Relaxed structures from a DFT study of interstitial O near the interface of amorphous Al2O3 on amorphous InGaZn4O7

They can include metastable forms and reference structures, such as a clean host or a free molecule. Learned potentials proposed many of the starting structures, and made any amorphous part.

A periodic cell (Al104Ga22In22O311Zn88), relaxed in HSE06:
547
Lattice="11 11 0 -11 11 0 0 0 25.5228" pbc="T T T"
Zn 3.559 4.374 0.013
Al -7.38 12.337 0.003
Al 3.633 12.337 0.011
Zn 3.558 15.385 0.041
O -2.453 18.738 0.146
Zn 0.568 1.364 0.152
O -2.432 7.759 0.171
Zn 0.57 12.333 0.172
O -5.484 14.885 0.167
O 5.512 14.896 0.172
Al -0.307 4.588 0.302
Zn 2.255 6.97 0.345
Zn 5.099 8.614 0.341
Al -0.303 15.58 0.338
Zn -0.477 7.907 0.406
Zn -5.913 8.646 0.363
Zn 2.233 17.976 0.376
Zn -0.495 18.89 0.402
Ga -4.345 11.497 0.502
Ga 6.646 11.482 0.488
O -3.982 9.73 0.57
O 7.001 9.711 0.551
In -3.43 16.82 0.647
In -3.432 5.826 0.676
O -7.802 8.845 0.77
O 3.212 8.832 0.759
O 3.004 5.603 1.402
O -4.992 7.208 1.414
O 6.019 7.189 1.415
Zn -2.375 13.308 1.416
Zn 8.62 13.292 1.4
O 2.997 16.608 1.429
O -7.059 12.864 1.667
O 3.965 12.854 1.674
O -0.553 1.562 1.801
O -0.557 12.557 1.821
O -3.228 3.966 2.067
O -0.116 4.474 2.085
O 0.875 7.602 2.093
In -3.25 8.452 2.106
In 7.751 8.451 2.09
O 6.869 12.348 2.095
O -4.128 12.368 2.106
O -3.229 14.992 2.059
O -0.129 15.477 2.122
O 0.878 18.594 2.091
In -5.283 14.196 2.255
In 5.725 14.189 2.257
Zn 4.463 6.517 2.365
Zn 4.465 17.522 2.375
Zn 1.368 5.697 2.548
O -2.363 6.578 2.549
Zn -8.633 8.9 2.606
Zn 2.379 8.9 2.589
Zn 1.368 16.698 2.578
O -2.311 17.603 2.553
Zn -0.297 10.897 2.777
Zn 10.715 10.903 2.771
O -1.462 20.366 2.932
O -1.459 9.352 2.951
O -9.319 10.689 3.033
O 1.681 10.686 3.033
Ga -7.939 11.967 3.035
Ga 3.065 11.966 3.031
Zn 0.34 2.802 3.137
Zn 0.339 13.791 3.158
O 4.87 4.873 3.301
O 4.883 15.875 3.306
Zn -0.493 7.698 3.537
Zn -0.519 18.688 3.514
In -2.068 4.823 3.637
O -7.2 7.915 3.618
O 3.802 7.913 3.607
O -4.035 9.584 3.634
O 6.961 9.575 3.623
In -2.053 15.829 3.632
O 2.182 2.45 3.788
O -6.596 11.023 3.838
O 4.397 11.016 3.842
Zn 6.307 11.637 3.847
O 2.188 13.446 3.788
Zn -4.687 11.647 3.856
O 1.962 5.471 4.43
Zn -5.705 8.94 4.436
Zn 5.298 8.931 4.434
O -5.452 13.545 4.358
O 5.546 13.54 4.357
O 1.965 16.458 4.452
In 3.44 3.861 4.627
Ga -2.357 10.006 4.596
Ga 8.643 10.002 4.58
In 3.451 14.857 4.626
O -0.781 3.413 4.67
O -0.786 14.399 4.686
Zn -5.235 5.714 4.836
O -0.724 11.162 4.778
O 10.272 11.161 4.771
Zn -5.237 16.711 4.825
O 0.925 19.383 4.848
O 0.933 8.398 4.869
O -1.041 6.321 5.012
O -1.035 17.305 5.027
Zn 2.616 7.319 5.066
Zn 1.052 10.352 5.112
Zn 2.61 18.314 5.073
Zn -9.972 10.332 5.15
O -3.414 5.012 5.29
O -3.416 16.012 5.274
O -3.326 11.42 5.363
O 7.672 11.416 5.351
O -4.647 7.366 5.558
O 6.347 7.361 5.558
In 0.389 4.845 5.721
Zn -6.743 11.468 5.727
Zn 4.247 11.462 5.73
In 0.389 15.829 5.741
O -2.076 8.635 5.796
O -2.076 19.625 5.774
Ga -2.871 6.862 5.91
Zn 9.412 12.524 5.942
Ga -2.874 17.856 5.9
Zn -1.583 12.531 5.952
O 4.64 4.639 6.077
O 4.642 15.636 6.086
O -5.909 9.74 6.196
O 5.091 9.739 6.188
O -8.6 11.223 6.198
O 2.392 11.213 6.213
In -4.552 14.215 6.184
In 6.442 14.216 6.186
In -0.248 7.967 6.59
In -0.25 18.942 6.575
O 1.799 3.59 6.666
O 1.792 14.574 6.687
O 3.248 7.731 6.841
O 3.241 18.728 6.847
Zn -4.37 10.804 6.919
Zn 6.626 10.809 6.906
Zn 1.513 1.664 7.022
O -5.632 12.457 7.022
O 5.36 12.458 7.019
Zn 1.504 12.65 7.052
Zn -5.683 8.128 7.227
Zn 5.318 8.133 7.227
O -2.813 13.457 7.157
O 8.184 13.45 7.151
O 0.555 6.172 7.403
Zn -8.241 9.589 7.448
O 0.555 17.166 7.419
Zn 2.752 9.585 7.463
O 0.74 20.456 7.503
O -0.302 1.474 7.6
O 0.748 9.426 7.582
O -0.31 12.455 7.624
O -2.279 6.9 7.737
O -2.283 17.897 7.726
Zn 4.687 5.133 7.955
Zn 4.68 16.119 7.974
Zn 2.313 6.803 8.225
O -4.751 15.048 8.19
O 6.256 15.049 8.194
Zn 2.318 17.793 8.24
O 6.759 9.66 8.45
Ga 1.968 3.838 8.518
O -5.405 6.76 8.539
O 5.595 6.766 8.545
O -4.229 9.66 8.465
Ga 1.963 14.833 8.538
Zn -1.299 2.861 8.554
Zn -6.764 12.19 8.585
Zn 4.236 12.194 8.586
Zn -1.3 13.858 8.573
Zn 0.044 21.832 8.644
Zn 0.037 10.823 8.685
Zn -3.694 5.636 8.841
Zn -4.006 13.378 8.817
Zn 7.002 13.383 8.815
Zn -3.693 16.631 8.834
Zn -0.768 5.733 8.926
O -7.172 10.309 8.919
O 3.833 10.309 8.929
O -8.449 13.126 8.894
O 2.55 13.119 8.912
Zn -0.757 16.727 8.958
O 3.113 5.132 9.098
In -2.666 8.521 9.147
In 8.317 8.509 9.115
O 3.11 16.122 9.116
O 0.396 4.032 9.412
O -2.211 4.47 9.364
O 0.388 15.018 9.431
O -2.218 15.474 9.365
O -1.496 10.128 9.738
O 9.496 10.119 9.679
O 2.373 7.742 9.856
O -5.321 12.42 9.947
O 5.692 12.418 9.936
O 2.369 18.736 9.865
Zn 5.695 10.247 10.091
Zn -5.295 10.252 10.106
O 8.57 13.046 10.099
O -2.447 13.053 10.106
O -0.563 7.126 10.255
O -9.84 10.972 10.265
O 1.169 10.969 10.3
O -0.538 18.126 10.275
O -3.464 7.1 10.422
Zn -5.476 7.286 10.399
Zn 5.537 7.285 10.411
O -3.461 18.102 10.414
In -8.156 9.622 10.687
In 2.847 9.623 10.698
Ga -2.438 11.38 10.849
Ga 8.549 11.355 10.797
Ga 1.072 7.29 11.027
In -8.858 12.698 10.981
In 2.146 12.702 11.001
Ga -2.562 3.692 11.127
Ga -2.592 14.695 11.133
Ga 1.101 18.262 11.072
Zn 3.506 5.118 11.16
O 4.757 8.849 11.246
O -6.245 8.851 11.236
Zn 3.466 16.111 11.238
Zn 0.389 4.41 11.368
O -3.827 10.395 11.393
O 7.168 10.38 11.373
Ga -5.61 13.482 11.412
Ga 5.41 13.481 11.4
O -4.41 14.907 11.391
O 6.622 14.894 11.384
Zn 0.389 15.415 11.399
Zn -0.236 20.924 11.369
Zn -0.213 9.984 11.458
O -7.312 14.204 11.482
O 3.71 14.189 11.499
Zn -2.021 6.957 11.738
Zn -2.016 17.959 11.729
O -7.51 11.331 11.805
O 3.498 11.326 11.819
O -1.395 4.959 11.877
O -6.056 6.148 11.947
O -1.416 15.952 11.868
O 1.715 5.791 12.023
O 4.935 6.155 11.965
O 1.203 19.816 12.044
O 0.698 2.662 12.133
O 1.2 8.793 12.065
O 1.705 16.773 12.065
O -1.222 11.437 12.21
O 9.766 11.375 12.161
O 0.717 13.67 12.16
O -1.582 19.647 12.649
O -1.577 8.638 12.673
Zn -4.534 5.314 12.792
Zn -4.55 16.303 12.83
O -2.486 2.674 12.924
O -2.55 13.662 12.918
Zn -6.287 7.862 12.974
Zn 4.761 7.885 12.989
Zn -3.246 9.581 13.042
Zn 7.766 9.591 13.036
Ga -0.803 1.904 13.066
O 5.651 12.644 13.136
Ga -0.822 12.998 13.143
O -5.398 12.668 13.162
Al -6.92 11.572 13.421
Al 4.129 11.565 13.417
O -2.997 6.244 13.639
O -3.021 17.256 13.647
Zn 0.014 8.555 13.745
Zn 0.033 19.603 13.704
Zn -1.358 5.268 13.846
Zn -1.349 16.318 13.825
Al 2.043 6.104 13.861
O 3.05 7.555 13.933
O 2.999 18.558 13.893
O -4.686 8.336 14.088
O 6.342 8.362 14.122
Ga 7.135 13.435 14.121
Ga -3.899 13.458 14.147
Zn -6.71 14.281 14.108
Zn 4.318 14.279 14.093
Al 2.008 17.089 14.05
Zn 1.51 2.79 14.169
O -7.889 12.725 14.216
Zn 1.565 13.727 14.155
O 2.735 15.452 14.241
O 2.724 4.521 14.294
O -6.798 10.026 14.335
O 3.189 12.695 14.267
O 6.195 15.075 14.348
O 0.228 17.699 14.261
O 0.156 1.312 14.448
O 0.373 6.684 14.36
O 4.231 10.026 14.35
O 0.192 12.296 14.444
O -0.449 14.781 14.407
O -4.834 15.094 14.405
O -0.324 3.854 14.459
O -3.791 10.633 14.616
O 7.238 10.668 14.611
O 1.234 9.677 14.813
O 1.243 20.681 14.834
Al 2.843 8.987 14.938
Al -3.475 7.336 14.983
Al -8.152 8.95 14.954
Al -3.464 18.325 15.013
Al -5.232 9.779 15.243
Al 5.803 9.816 15.261
Al 0.366 11.035 15.563
Al -10.618 11.052 15.569
O -2.055 7.911 15.841
O -3.202 12.891 15.78
O 7.836 12.917 15.767
O -2.011 18.869 15.881
O 9.741 10.444 15.962
O -1.277 10.456 15.963
Al -2.88 11.182 15.982
Al 8.16 11.21 15.978
O 4.344 16.699 16.024
O 1.832 17.015 16.005
O 4.343 5.699 16.141
Al -0.23 14.804 16.125
Al 5.898 15.785 16.072
Al 0.209 17.719 16.082
Al -0.193 3.836 16.18
Al 3 4.474 16.2
O -4.205 6.38 16.24
Al 0.341 6.685 16.174
O -6.46 14.231 16.154
O 4.598 14.262 16.168
Al 2.968 15.448 16.161
Al -5.114 15.781 16.181
O 1.935 5.995 16.335
O 1.501 14.274 16.27
O -4.238 17.405 16.27
O 1.543 3.336 16.38
O -5.68 11.166 16.532
O -0.864 5.482 16.641
O -7.836 8.435 16.595
O 3.111 8.503 16.607
O 5.362 11.211 16.55
O -0.891 16.449 16.616
O -4.729 8.882 16.687
O 6.319 8.943 16.711
O -3.58 4.176 16.979
Al -1.299 8.985 16.955
O -3.591 15.159 17.013
Al -1.265 19.991 16.974
O 0.311 8.229 17.063
O 0.931 11.548 17.062
O -10.08 11.61 17.061
Al -6.153 12.773 17.113
Al 4.851 12.808 17.125
O 0.331 19.208 17.067
O -1.129 2.924 17.275
Al 3.488 6.781 17.284
O -1.149 13.912 17.254
Al 3.505 17.498 17.418
Al 1.625 13.014 17.538
Al -3.044 13.528 17.543
Al 7.98 13.555 17.529
Al 1.645 2.035 17.605
Al -2.435 5.383 17.565
Al -2.427 16.348 17.6
O -3.267 10.952 17.714
O 7.775 11.042 17.716
Al -4.59 7.457 17.794
Al 6.449 7.534 17.832
Al 1.918 19.667 17.843
Al 1.842 8.702 17.911
O 3.295 12.557 17.945
O 3.069 15.733 17.946
Al -4.937 10.225 17.953
Al 6.123 10.293 17.984
O -7.694 12.536 17.974
O 3.309 4.479 18.2
O -4.801 13.246 18.199
O 6.185 13.359 18.208
O -5.987 6.567 18.448
O 4.901 6.93 18.47
O -6.28 15.452 18.501
O -3.223 6.61 18.576
O 2.371 7.2 18.606
O -3.266 17.559 18.586
O 2.411 18.206 18.63
O -1.503 9.431 18.667
O -1.493 20.45 18.678
O -8.816 10.058 18.843
O 2.225 10.085 18.863
O 1.099 13.943 18.937
O 1.092 2.922 19.025
Al -0.812 3.091 19.135
O -1.839 4.593 19.122
O -4.98 8.812 19.081
O 6.195 8.919 19.136
O -2.18 12.869 19.062
O 8.798 12.912 19.09
Al -0.8 14.072 19.11
O -1.821 15.576 19.141
Al -2.055 11.121 19.227
Al 8.964 11.155 19.248
O -5.927 11.083 19.304
O 5.095 11.152 19.31
Al -7.676 11.341 19.28
Al 3.341 11.381 19.27
Al 2.517 15.185 19.501
Al -5.398 14.152 19.615
Al 5.753 14.092 19.732
Al 2.476 4.061 19.846
Al 5.137 5.836 19.884
O 1.085 5.325 20.05
O -4.553 4.692 20.058
Al -5.812 5.931 20.082
O 0.744 8.448 20.1
Al -0.986 8.513 20.063
O 3.954 14.095 20.112
O -4.511 15.665 20.112
O 1.141 16.296 20.078
Al -1.004 19.494 20.067
Al -2.837 5.648 20.159
Al -2.875 16.598 20.19
O 0.727 19.405 20.165
Al 2.036 6.949 20.314
O -0.317 11.256 20.27
O 10.689 11.281 20.282
O -7.153 13.906 20.296
Al 2.03 17.959 20.338
Al -9.827 10.141 20.448
Al 1.187 10.176 20.433
O -1.637 6.995 20.473
Al 5.095 8.571 20.502
O -1.707 18 20.459
O 3.548 5.522 20.644
Al -5.934 8.642 20.565
O -3.221 10.794 20.554
O 7.79 10.842 20.568
O 3.573 16.565 20.638
Al -4.874 11.334 20.784
O -8.527 11.359 20.825
O 2.454 11.452 20.806
O 3.34 8.305 20.941
Al 6.117 11.311 20.851
O -0.466 14.022 20.948
O -0.541 3.074 20.981
O -7.662 8.319 20.976
O 5.837 7.061 21.119
O 5.913 13.044 21.145
O -5.02 13.057 21.067
O -5.131 7.151 21.189
Al 0.418 4.481 21.42
Al 0.57 15.355 21.422
O -1.47 9.191 21.645
O 5.314 9.938 21.629
O -5.658 9.989 21.647
O -1.46 20.19 21.648
Al -0.253 1.463 21.674
Al -0.248 12.426 21.672
Al 4.277 13.612 21.848
Al -6.545 13.524 21.911
O 2.04 3.863 21.956
O -2.666 5.576 22.019
O 2.188 14.758 22.038
O 1.82 6.667 22.119
O -2.6 16.541 22.052
O 1.849 17.634 22.14
Al -1.963 7.315 22.19
Al -2.591 10.489 22.229
Al 8.426 10.489 22.227
Al -1.967 18.283 22.185
O -10.046 10.066 22.39
O 0.958 10.082 22.359
Al 3.277 5.327 22.486
O -1.752 12.125 22.532
Al 3.288 16.321 22.504
Al -8.63 11.298 22.598
Al 2.359 11.326 22.59
O 9.256 12.126 22.553
Al -8.001 8.05 22.746
Al 2.996 8.06 22.71
O -6.987 12.093 22.82
O 3.976 12.136 22.778
O -6.298 15.028 22.848
O 4.716 15.066 22.819
O 1.105 1.629 22.896
O 1.07 12.617 22.943
O -0.294 4.902 22.978
Al 5.978 7.173 23.004
O -3.359 7.944 23.008
O 7.621 7.927 22.964
O -4.141 11.316 23.026
O 6.846 11.308 22.985
O -0.196 15.794 22.974
O 4.213 6.802 23.136
Al -5.008 7.206 23.077
O -6.769 6.805 23.16
O -0.561 7.52 23.282
O -0.559 18.477 23.269
Al -2.107 4.628 23.36
Al -0.375 9.324 23.368
Al -5.901 10.547 23.378
Al 5.082 10.532 23.356
O -3.439 14.369 23.415
O 7.542 14.38 23.403
Al -2.029 15.568 23.353
Al -0.385 20.294 23.367
O -7.722 9.814 23.479
O 3.268 9.834 23.461
Al 7.896 12.658 23.539
Al 0.82 6.379 23.642
Al -3.082 12.651 23.561
Al 1.646 3.27 23.707
Al 0.833 17.348 23.652
Al 1.645 14.27 23.764
O -2.022 9.948 23.896
O 8.96 9.922 23.891
O 2.272 5.075 24.049
Al -4.951 15.214 24.007
Al 6.032 15.213 24.008
O 5.756 8.843 24.063
O -5.234 8.855 24.088
O 2.285 16.084 24.085
O -4.434 5.866 24.206
O 1.959 7.862 24.201
O -4.464 16.874 24.195
O 1.951 18.849 24.217
Al 7.68 8.864 24.518
Al -3.29 8.892 24.551
O -7.999 13.725 24.727
O 3.017 13.731 24.754
O 0.382 3.175 25.033
Al -8.882 9.555 24.983
Al 2.136 9.561 24.979
O -1.939 4.746 25.14
O 0.316 9.537 25.076
O -5.944 11.387 25.099
O 5.055 11.391 25.066
O 0.403 14.162 25.103
O -1.918 15.728 25.133
O 0.298 20.511 25.081
O -2.966 12.471 25.284
O 8.009 12.469 25.262
O 0.359 6.158 25.411
O -8.831 11.316 25.446
O 0.349 17.145 25.419
O 2.188 11.31 25.478
